[PBEsol] SnGe₂Te₂Se in P1, no. 1: excess enthalpy over a mechanical mixture of Cm SnGe₂Te₃ and Cm SnGe₂Se₃ = 8.644 meV/atom